Simulation summary

[a mean-field microkinetic model on optB88-vdW//rev-vdW-DF2 (worse than guessing on published processes)] thermal ALD of Ni on Ni(111) from Ni(EtCp)2, then HI, then H2, doses: 10 Pa for 2 s then 100 Pa for 10 s then 100 Pa for 10 s, with 5 s purges (remark: this model missed its lab check; the model has no sink for the precursor's carbon, so any that stays limits growth; etching, with solid C favoured; that may be false, as this functional puts deposition too far uphill): net number of Ni atoms deposited per unit area per cycle at 300 °C = -0.68 atoms/nm², net number of Ni atoms deposited per unit area per cycle at 400 °C = -13 atoms/nm²